First-principles data

## orthorhombic NbTa [Cmmm]
DFT-PBE results
cell volume per atom: 18 A^3/atom

## CdHg3STe3 [Pmm2], +0.75% uniaxial strain along [100]
Stillinger-Weber (force field) results
cell volume per atom: 31 A^3/atom

## orthorhombic Cr₄FeMgO₈ [Imm2], [100] axis strained uniaxially by +1.5%
SevenNet-0 (machine-learned potential) results
cell volume per atom: 11 A^3/atom

## monoclinic AlBN₂ [Cm], +0.5% (001) biaxial strain
PET-OMat-S (machine-learned potential) results
cell volume per atom: 9 A^3/atom